r2SCAN predicts that nitrogen on the oxygen site near the interface of a-HfO2 on a-InGaZn4O7 (at a depth of 2.7 Å in amorphous InGaZn4O7 from interface 1) (remark: one site in one model; the glass itself may hold the carrier; the same calculation in HSE06 missed its lab check) has a transition level above valence band of amorphous InGaZn4O7 (0/-1) of 1.17 eV.

TASK predicts that O vacancy decorated with 2 F atoms near the amorphous Al2O3/amorphous InGaZn4O7 interface (at a depth of 0.2 Å in amorphous Al2O3 from interface 1) (remark: one site in one model; a metastable level in HSE06; the glass itself may hold the carrier; the same calculation in HSE06 missed its lab check) has a transition level above valence band of amorphous InGaZn4O7 (+1/0) of 0.06 eV.